With DD-PBE0 on HSE06 geometries, we obtain for Mg on C's site next to a vacancy of C in C [Fd-3m] (charge -2, spin 1, about D3d symmetry, nucleus: C with 4 C at 1.50 to 1.55 Å, 1.5 Å from the atom with the most spin, mean of 6 alike) an isotropic ¹³C hyperfine coupling a of -4.67 MHz, an axial ¹³C hyperfine coupling b (A∥ = a + 2b) of 0.40 MHz and a net spin on the atom (in its Voronoi cell) of -0.002 electrons. With PBEsol on HSE06 geometries, we obtain for the Co_{Si} defect in 3C-carborundum [F-43m, No. 216] (3C polytype, charge 0, spin 1/2, about Cs symmetry, nucleus: C with 3 Si at 1.85 to 1.86 Å and 1 Co at 1.94 Å, 1.94 Å from the atom with the most spin) (remark: another electronic state than HSE06's) an isotropic ¹³C hyperfine coupling a of 13.0 MHz, an axial ¹³C hyperfine coupling b (A∥ = a + 2b) of 13.0 MHz and a net spin on the atom (in its Voronoi cell) of 0.129 electrons.